{"compound": "B2NP", "space_group": "Pmc21", "system": "(110) surface, 5.0 Å film", "method": "PBEsol+D3(BJ)", "theoretical Eg [eV]": 2.20}
{"compound": "Co3CuAl4", "space_group": "P2/m", "system": "(110) surface, 11.5 Å film", "method": "PBEsol", "theoretical Eg [eV]": 0.00}
{"compound": "CaAgGe2", "system": "(010) film, about 8 Å thick (on the ordered crystal's own axes), with Au for the outermost Ag", "method": "v2-sregTM", "theoretical Eg [eV]": 0.00}
{"compound": "Al₂In₃NP₄", "space_group": "Cm, #8", "system": "(010) surface, 3.9 Å thick film", "method": "LDA", "theoretical Eg [eV]": 2.11}
{"compound": "Zn₃Ca₂Ge", "space_group": "Pmc2₁, #26", "system": "(110) surface, 3.8 Å thick film", "method": "HSE06", "theoretical Eg [eV]": 0.00}
{"compound": "PtRh₂", "space_group": "P3̄m1, #164", "system": "(0001) surface, 13.2 Å thick film", "method": "WC", "theoretical Eg [eV]": 0.00}
{"compound": "V2In", "space_group": "I4/mmm", "method": "HISS", "theoretical Eg [eV]": 0.00}
{"compound": "DyFe4Si2", "space_group": "P42/mnm", "method": "HSE06", "theoretical Eg [eV]": 0.00}
{"compound": "hafnium lead carbide (Hf₂PbC)", "space_group": "P6₃/mmc, #194", "system": "(112̄0) surface, 8.3 Å thick film", "method": "rev-vdW-DF2", "theoretical Eg [eV]": 0.00}
{"compound": "ramsdellite TiO2", "space_group": "Pnma", "method": "PBEsol", "theoretical Eg [eV]": 2.53, "experimental value": "TiO2 (tetragonal): band gap 3.1 eV"}
{"compound": "Pt4Cu", "space_group": "I4/m", "system": "(110) surface, 12.9 Å film", "method": "r²SCAN+SOC", "theoretical Eg [eV]": 0.00}
{"compound": "Cu₂NiLa", "space_group": "P1̄, #2", "method": "HSEsol", "theoretical Eg [eV]": 0.00}
{"compound": "SnZn₂Sc₂", "space_group": "P4/mbm, #127", "system": "(100) surface, 10.2 Å thick film", "method": "HSE06", "theoretical Eg [eV]": 0.00}
{"compound": "SnZnRh₄Sc₂", "space_group": "R3̄m, #166", "system": "(101̄0) surface, 3.8 Å thick film", "method": "HSE06", "theoretical Eg [eV]": 0.00}
{"compound": "magnesium zirconium trioxide (MgZrO₃)", "space_group": "R3̄, #148", "system": "(0001) surface, 9.4 Å thick film", "method": "LDA", "theoretical Eg [eV]": 4.28}
{"compound": "VZrHfTe₂Se₄", "space_group": "P1, #1", "method": "PBEsol+DMFT", "theoretical Eg [eV]": 0.00}
{"compound": "MoTa₆", "space_group": "I4/mmm, #139", "system": "(101) surface, 9.6 Å thick film", "method": "HSE06", "theoretical Eg [eV]": 0.00}
{"compound": "BiInNi₃", "space_group": "P6̄m2, #187", "system": "(112̄0) surface, 8.5 Å thick film", "method": "r²SCAN", "theoretical Eg [eV]": 0.00}
{"compound": "Sn₃Ti₂SSe₉", "space_group": "Cm, #8", "method": "HSE03", "theoretical Eg [eV]": 0.00}
{"compound": "Pt₃CaSi", "space_group": "I4mm, #107", "system": "(100) surface, 6.0 Å thick film", "method": "r²SCAN+SOC", "theoretical Eg [eV]": 0.00}
{"compound": "AuScBaTe₃", "space_group": "P2₁/m, #11", "system": "(110) surface, 11.5 Å thick film", "method": "HSE06", "theoretical Eg [eV]": 1.62}
{"compound": "Co₃Fe₂", "system": "(0001) surface slab, ~10 Å slab cut parallel to the {111} planes of the cubic parent structure", "method": "PBEsol+SOC", "remark": "not the ground state", "theoretical Eg [eV]": 0.00}
{"compound": "low-cristobalite beryllium difluoride", "system": "(001) surface, 6.6 Å thick film", "method": "v2-sregTM", "theoretical Eg [eV]": 6.97}
{"compound": "GaScN₂", "space_group": "C2/m, #12", "system": "(010) surface, 6.2 Å thick film", "method": "HSE06", "remark": "doubtful: the cells may differ in a second way, such as a distortion that only some of them made, so their differences needn't come from the stated change", "theoretical Eg [eV]": 1.80}
{"compound": "Zr3InC", "space_group": "C2/m", "system": "(100) surface, 9.7 Å film", "method": "r²SCAN", "theoretical Eg [eV]": 0.00}
{"compound": "ScCu4P2", "system": "(11-20) film, about 8 Å thick (on the ordered crystal's own axes), with Au for the outermost Cu", "method": "HSE06", "theoretical Eg [eV]": 0.00}
{"compound": "CoTa₅", "space_group": "C2/m, #12", "system": "(100) surface, 19.2 Å thick film", "method": "PBEsol", "theoretical Eg [eV]": 0.00}
{"compound": "GaAu₂Sb", "space_group": "I4̄2d, #122", "system": "(110) surface, 6.4 Å thick film", "method": "rMS-RPBEl", "theoretical Eg [eV]": 0.00}
{"compound": "La3N2S", "space_group": "P-3m1", "system": "(11-20) surface, 3.8 Å film", "method": "vdW-DF3-opt1", "theoretical Eg [eV]": 0.00}
{"compound": "Ga₂InAg₈", "space_group": "Cm, #8", "method": "PBEsol", "theoretical Eg [eV]": 0.00}
{"compound": "LaAg2Sn2", "space_group": "I4/mmm", "system": "(100) surface, 9.0 Å film", "method": "HSE06", "theoretical Eg [eV]": 0.00}
{"compound": "Sn₄Y₃La", "space_group": "Cm, #8", "method": "r²SCAN+SOC", "theoretical Eg [eV]": 0.00}